Simulation summary

CrFe<sub>4</sub>Rh (F-43m, #216), neutral chromium-on-iron antisite defect (Cr<sub>Fe</sub>), 24-atom cell, from the pure elements by mBEEF (remark: doubtful: it includes the strain energy of another functional's geometry) -> ΔE<sub>f</sub> -0.50 eV
Fe<sub>3</sub>Ni<sub>5</sub> (R3m, #160), aluminum-on-nickel substitution (Al<sub>Ni</sub>) (site 1 of 5), 5% Al by GGA-PBEsol -> DOS within ~0.4 eV of E<sub>F</sub> 1.280 states/eV per atom, spin polarization around the Fermi energy -35.29 %, net spin magnetisation per cell 38.97 μ_B, maximum local spin moment 2.427 μ_B
K2NiF4-type C2S (I4/mmm, #139), ruthenium-on-silicon substitution (Ru<sub>Si</sub>), 1 in 5 by HSE -> substitution energy E<sub>sub</sub> 5.99 eV
Ca<sub>2</sub>HfTaN<sub>4</sub> (P2/m, #10), neutral hafnium-site vacancy (V<sub>Hf</sub>), 32-atom cell, from the pure elements by GGA-PBEsol -> ΔE<sub>f</sub> 5.50 eV
IrB (P-6m2), (11-20) surface, 10.6 Å film by HSE (remark: doubtful: it includes the strain energy of another functional's geometry) -> surface energy γ 2.38 J m⁻²
PdAuAgIn (I-4m2, #119), platinum-on-palladium substitution (Pt<sub>Pd</sub>), 1 in 8 by vdW-DF3-opt2 (remark: doubtful: it includes the strain energy of another functional's geometry) -> substitution energy E<sub>sub</sub> 0.26 eV
Au<sub>6</sub>Ag<sub>5</sub>In, thin film exposing the (001) face, about 12 Å thick ({110} on the underlying tetragonal axes), with Hg for the outermost Au by GGA-PBEsol (remark: doubtful) -> DOS within ~0.2 eV of E<sub>F</sub> 0.300 states/eV per atom
HfPtSi (Pnma), Ag substituting for Hf, 1 in 8 by MACE-MPA-0+D3(BJ) (machine-learned potential) -> substitution energy E<sub>sub</sub> 2.93 eV
Cd2OSe (Cmc21), (100) surface, 9.3 Å film by GGA-PBEsol -> E<sub>vac</sub> − E<sub>VBM</sub> 5.52 eV
AgCu<sub>4</sub>AuSn<sub>2</sub> (Amm2, #38), magnesium-on-silver substitution (Mg<sub>Ag</sub>), 1 in 4 by r²SCAN -> substitution energy E<sub>sub</sub> -0.42 eV
Rb<sub>3</sub>TaSe<sub>2</sub>Po<sub>2</sub> (Fmm2, #42), (110) slab, 21.2 Å film by HSE12 -> theoretical direct band gap 2.447 eV
V<sub>8</sub>Al<sub>4</sub>CN<sub>3</sub> (P-3m1, #164) by r²SCAN -> lattice parameter along the a axis 2.851 Å, c-axis lattice parameter 26.29 Å
CsKTeSe (P3m1) by LDA -> theoretical energy gap 0.38 eV
W3ReS7Se (P3m1), F(S) (site 7 of 7), 1 in 21 by PET-MAD-S 1.6 (machine-learned potential) (remark: doubtful: it includes the strain energy of another functional's geometry) -> substitution energy E<sub>sub</sub> -0.60 eV
V<sub>4</sub>Co<sub>4</sub>Ni (I4/mmm, #139) by r²SCAN -> crystallographic density D<sub>x</sub> 8.121 g/cm3, mean distance to the closest neighbouring atom 2.432 Å, lattice parameter along the a axis 7.765 Å, c-axis lattice parameter 3.379 Å, avg. distance from Co to its 12 NNs 2.503 Å, avg. distance from Ni to its 12 NNs 2.463 Å
MoPt5 (P-62m), neutral Pt vacancy (next to 3 Mo and 9 Pt), 36-atom cell by r²SCAN -> DOS within ~0.4 eV of E<sub>F</sub> 0.973 states/eV per atom